Computed values

Formula, Space group, System, Method, Remark, Result, measured
Hf2PtS5Se, P3m1, -1% uniaxial strain along [1-100], r²SCAN+D3(BJ), -, length of lattice vector a 3.591 angstrom; c 17.14 angstrom; calculated density 6.822 g cm⁻³; average nearest-neighbor distance ⟨d_NN⟩ 2.494 angstrom; minimum distance from Se to its nearest neighbors 2.641 angstrom; maximum distance from Se to its first-shell neighbors 2.651 angstrom, -
SrMg2In3Pd2, "Cm, monoclinic", -, optB88-vdW, doubtful: it includes the strain energy of another functional's geometry, enthalpy of formation -0.53 eV atom⁻¹, -
anticotunnite lithium oxide, -, (001)-plane biaxial strain: -2.4%, PBEsol, -, ε_s 11.7, "unstrained Li2O (Fm-3m): static permittivity = 8.1 (single crystal, 298 K)"
Y2O2BrI, "P4mm, tetragonal", applied [110]–[001] shear of +2.25%, HSE06+D3, -, calculated E_g (direct) 4.835 eV; E(ε) − E(0) 0.282 meV atom⁻¹; tangential stress 0.175 GPa, -
Li3BiS4, "I-42m, tetragonal", -, PET-OMAD-S (machine-learned potential), -, elastic tensor component C44 18.32 GPa; Poisson's ratio (Voigt–Reuss–Hill average) 0.299; polycrystalline P-wave velocity 3.825 km/s; aggregate shear-wave velocity V_S 2.048 km/s; Debye temperature Θ_D from the average sound velocity 243.1 K, -
TiNbC2, "P-6m2, hexagonal", -, rMS-RPBEl, -, D(E) averaged from about 0.2 eV below to about 0.2 eV above E_F 0.285 states/eV per atom; average v_F 5.993 10⁵ m/s, -
δ-AuSn, -, -0.5% [11-20] uniaxial strain, SOGGA, "doubtful: the k-mesh, or the interpolation on it, may be too coarse", lowest q = 0 optical phonon frequency ν_opt (minus sign if imaginary) 56.03 cm⁻¹, -
BeMgCd2Te4, "P-42m, tetragonal", -, LDA, doubtful: it includes the strain energy of another functional's geometry, enthalpy of formation -0.43 eV atom⁻¹, -
CdSnGeO4, Pmc21, -, MACE-MPA-0 (machine-learned potential), doubtful: it relaxed to a cell whose proportions differ from the given one's by over 8%; without LO-TO splitting, highest phonon wavenumber at q = 0 (without LO–TO splitting) 576 cm⁻¹, -
CsMgAuS2, "Cmme, orthorhombic", -, r²SCAN, -, calculated density 5.068 g cm⁻³; average nearest-neighbor distance ⟨d_NN⟩ 2.604 angstrom; length of lattice vector a 6.409 angstrom; length of lattice vector b 14.21 angstrom; c 6.022 angstrom; average nearest-neighbor distance at the 3-coordinate S site 2.432 angstrom, -
Cs3VO4 (cesium orthovanadate), "Imm2, orthorhombic", -, PBEsol, -, calculated band-gap energy 3.71 eV, -
Ni2Cu3, "C2/m, monoclinic", -, r²SCAN, -, average nearest-neighbor distance at the 12-coordinate Ni site 2.491 angstrom, -